{"formula": "clean (100)-oriented TiN surface", "case": "reaction phenol → C6H5O* + H* (by C-H scission, with the H going to the surface's N), slab cell with a surface area of 1.16 nm²", "xc": "r2SCAN+rVV10", "final-state (FS) bond length of the new H–N bond [angstrom]": 1.03}